[r2SCAN+rVV10] silanol-terminated SiO₂ (α-cristobalite, (101) face) with 4.9 single ≡Si–OH sites per nm², surface O atom (bonded to Si, and to Hf of the adsorbate; 0.3 Å below the adsorbate-free surface's top heavy atom) beside the adsorbed product of the step O-Hf(NEt2)3* → O-Hf(NHEt)(NEt2)2* + CH2=CH2 (earlier: Hf(NEt2)4 binds at O-H and loses NEt2 as HNEt2), surface coverage 0.61 nm⁻² (remark: the product may have lower forms): O–Si bond length = 1.59 Å, O–Hf(ads) bond length = 1.98 Å